{"formula": "intermetallic Mg6PdIn", "sg": "P4/mmm, No. 123", "xc": "r²SCAN", "C11 [GPa]": 72.1, "C12 [GPa]": 41.4, "C13 [GPa]": 48.5, "C33 [GPa]": 62.7, "C44 [GPa]": 39.6, "C66 [GPa]": 40.0}
{"formula": "cesium lithium telluride CsLiTe2", "sg": "I-42d, No. 122", "xc": "r2SCAN+rVV10", "reflectance at a wavelength of 450 nm [%]": 13, "reflectance at a wavelength of 550 nm [%]": 13, "reflectance at a wavelength of 633 nm [%]": 7, "reflectance at a wavelength of 650 nm [%]": 7}
{"formula": "LaSn4", "sg": "Imma", "xc": "r²SCAN", "C44 [GPa]": 12.4, "C55 [GPa]": 33.2, "C66 [GPa]": 32.2}
{"formula": "Ba3Au2In4", "sg": "C2/m", "xc": "r²SCAN", "occupation n_5p per Ba atom": 5.9, "occupied Ba 5p band center relative to the Fermi level [eV]": -13.69, "occupation n_5d per Au atom": 9.8, "occupied Au 5d band center relative to the Fermi level [eV]": -4.24, "occupation n_5s per In atom": 1.4, "occupied In 5s band center relative to the Fermi level [eV]": -5.12}
{"formula": "barium silver sulfide Ba2Ag8S7", "sg": "Pmn2_1, No. 31", "xc": "r²SCAN", "splitting of the top two valence bands [eV]": 0.00}
{"formula": "ScNiAlN", "sg": "P4/nmm", "xc": "r²SCAN", "C11 [GPa]": 200, "C12 [GPa]": 127, "C13 [GPa]": 114, "C33 [GPa]": 272, "C44 [GPa]": 53.9, "C66 [GPa]": 108}
{"formula": "Sc4Zr3O12", "sg": "P1", "xc": "r²SCAN", "effective mass of holes at an angle of 11° to [110] [m_e]": 3.3, "effective hole mass along a direction tilted 7° from the c axis [m_e]": 8.3, "effective mass of holes at an angle of 8° to [1−10] [m_e]": 9.6}
{"formula": "bismuth palladium oxide BiPd6O8", "sg": "Fm-3m, No. 225", "xc": "r²SCAN", "remark": "metallic, and in good metals electrons carry most of the heat", "Pugh's ratio B/G": 3.79, "longitudinal speed of sound [km s⁻¹]": 5.38, "transverse speed of sound [km s⁻¹]": 2.38, "average sound speed v_avg [km s⁻¹]": 2.68, "TD [K]": 324, "minimum lattice contribution to the thermal conductivity [W/mK]": 0.93}
{"formula": "intermetallic Nb3V3Ir2", "sg": "R32, No. 155", "xc": "r²SCAN", "average QTAIM atomic volume of Nb [Å^3]": 14.4, "average QTAIM atomic volume of V [Å^3]": 10.9, "average QTAIM atomic volume of Ir [Å^3]": 23.3}
{"formula": "ZrRu3Ga2", "sg": "P4/mmm", "xc": "r²SCAN", "worst-axis ρ0λ [×10⁻¹⁶ Ω m²]": 10.2}
{"formula": "intermetallic MoNi15Al4", "sg": "P4/mmm, No. 123", "xc": "r²SCAN", "principal EFG component Vzz at the Mo site [×10²¹ V/m²]": 3.58, "EFG asymmetry (Mo)": 0.00, "Mo NQCC (absolute value) [MHz]": 1.90, "Mo NQR frequency ν_NQR (highest line) [MHz]": 0.571}
{"formula": "Ag5OF5", "sg": "C2/m, No. 12", "xc": "HSE", "magnitude of the largest O magnetic moment within atomic spheres [μB]": 0.63, "magnitude of the largest Ag magnetic moment within atomic spheres [μB]": 0.26}